Calculated properties

- reaction Rh(CH2CHCHCH2)(Cp)* → Rh(Cp)* + CH2CHCHCH2* on Rh(111): r²SCAN+rVV10//rev-vdW-DF2 (remark: the same calculation in rev-vdW-DF2 missed its lab check; DFT didn't follow the whole path; the slab's lower magnetic state isn't used) activation barrier from the adsorbed reactant 0.70 eV, energy of the transition state relative to the gas-phase reactant -2.59 eV
- free pair of neutral yttrium and cadmium atoms, lowest-energy state found, with respect to the isolated atoms: scalar-relativistic ωB97M-V (remark: not checked against measurements) interaction energy (2.2 Å apart) 2.911 eV, interaction energy (2.4 Å apart) 1.480 eV, interaction energy (2.6 Å apart) 0.633 eV, interaction energy (2.8 Å apart) 0.199 eV, interaction energy (3 Å apart) -0.011 eV
- the gas-phase dissociation n-Si4H10⁻ → SiH3SiH2SiH2SiH2 + H⁻, parent molecule: tetrasilane: ωB97M-V//ωB97X-D3(BJ) (remark: not checked against measurements) dissociation energy at 0 K 3.12 eV
- layered hexagonal (held flat) AlN with Mg on 16.7% of the cation sites and Ta on 8.33% of the cation sites, clamped to the wurtzite phase's (0001) plane at -3% biaxial strain, one quasi-random Al36Mg8Ta4N48 cell: r²SCAN+rVV10 mean Bader charge of Al 2.52 e, mean Bader charge of Mg 1.69 e, mean Bader charge of Ta 2.51 e, mean Bader charge of N -2.38 e
- HfO2 in the monoclinic P21/c phase with cation-site fractions of 3.12% Y and 3.12% Sc and a compensating O-site vacancy fraction of 1.56%, unstressed, disorder represented by a single Hf30YScO63 quasirandom cell: r²SCAN+rVV10 effective coordination number of Y 6.7, mean bond length of Y 2.246 Å, effective coordination number of Hf 6.7, mean bond length of Hf 2.124 Å, effective coordination number of Sc 5.9, mean bond length of Sc 2.109 Å
- elementary step CH2C(C)CH2* + * → CH2C(C)CH* + H* on Ru(10-15): rev-vdW-DF2 (remark: this method missed its lab check) activation barrier from the adsorbed reactant 1.20 eV
- the gas-phase reaction SnCl4 + H2S → SnCl3(SH) + HCl: transition-state theory on PBE0-D3(BJ) (remark: not checked against measurements; the barrier from the reactants' complex may be much higher) log10 of the rate per molecule in s⁻¹ under 100 Pa of the co-reactant (200 °C) -3.2, log10 of the rate per molecule in s⁻¹ under 100 Pa of the co-reactant (300 °C) -2.1, log10 of the rate per molecule in s⁻¹ under 100 Pa of the co-reactant (400 °C) -1.3
- 6-cation-layer free-standing (10-10) slab of hexagonal wurtzite ZnO (P63mc), 2 adsorbed H2O per face in a 2×1 cell (34 Å²): PBEsol on r²SCAN+rVV10 geometries (remark: not checked against measurements; sensitive to the arrangement of H) magnitude of the difference between its faces' vacuum levels 0.00 eV
- Si0.5Ge0.5(100)-(2×1), with one H on each dimer atom, etch step (*Ge)(*GeH)(*Si)SiH + H2O(g) → (*Ge)(*GeH)SiH(OH) + *SiH (H2O breaking the Si-Si back bond), at the Si that starts bonded to H at 1.49, Si at 2.36, Ge at 2.40 and Ge at 2.45 Å, whose 2.36 Å bond breaks, 1.22 nm² cell: HSE06-D3(BJ)//r²SCAN+rVV10 with a ωB97M-V cluster correction (remark: r2SCAN+rVV10 missed its lab check on barriers; one random arrangement of the alloy) activation barrier (from the adsorbed state) 1.66 eV, transition-state energy (relative to the separated reactants) 1.40 eV, reverse barrier 1.63 eV, overall barrier (largest rise from any state to a later one) 1.66 eV
- gas-phase reaction Al(CH2CHCH2)(N(CH3)2)2 → AlH(CH2CHCH2)(N(CH3)2) + CH3NCH2: ωB97M(2)//PBE0-D3(BJ) (remark: the same calculation in ωB97M-V missed its lab check on main-group barriers) activation enthalpy at 298 K (one step) 173.6 kJ/mol
- ferroelectric orthorhombic hafnium oxide, interstitial silicon atom: r²SCAN with HSE06 band edges (remark: a lower state may be missing; such peaks were too low in GaN) emission peak if radiative (hole capture at charge 0) 2.71 eV
- silicon carbide (No. 186), substitutional Si on the C site at the (4,4) quadruple Shockley stacking fault on the (0001) plane, 4H, Zhdanov notation read toward the Si face, charge state 0, relative to the same defect on the bulk cubic site: PBEsol on rescaled r²SCAN geometries (VASP) (remark: not checked against measurements) site energy (0.9 Å from the fault's middle towards the cation face, in hexagonal stacking) 0.030 eV, site energy (1.6 Å from the fault's middle towards the anion face, in cubic stacking) 0.008 eV